Simulation summary

1. gas-phase dissociative electron attachment e⁻ + Ru(NMe2)2 → Ru(NMe2) + NMe2⁻: PBE0-D3(BJ)//ωB97X-D3(BJ) (remark: not checked against measurements) thermochemical threshold energy at 0 K 2.41 eV
2. InMe3 adsorbed on Si0.5Ge0.5(100)-(2×1), with one H on each dimer atom, coverage 0.82 per nm², intact: r²SCAN+rVV10 (remark: not checked against measurements; one random arrangement of the alloy; at best metastable, as a reacted form is lower in r2SCAN+rVV10) adsorption energy (negative if bound) -0.54 eV
3. ferroelectric orthorhombic hafnium oxide, Al-Si pair (Al(Hf)–Si(Hf)), charge -3, C1 symmetry: RPBE at r²SCAN's lattice mean distance from Si to 3 O neighbours (for the defect's Si) 1.737 Å, bond length Al-O (the shortest at the defect) 1.825 Å
4. a-InGaZnO4 obtained at a quenching rate of 3 K ps⁻¹, Zn atom (bonded to 4 O; 2.57 Å from the defect) at interstitial H (charge -1; as a hydroxyl; nearest metals Ga at 2.4 Å, In at 2.5 Å, Zn at 2.6 Å, In at 2.6 Å and Ga at 3.5 Å): LAK on r²SCAN geometries (remark: such values missed their lab check; a learned potential made the glass; metals trap two of the electrons, and in HSE06 such forms are almost never as stable as charge +1; includes a lasting rearrangement of the glass) quadrupole coupling C_Q of ⁶⁷Zn 23.9 MHz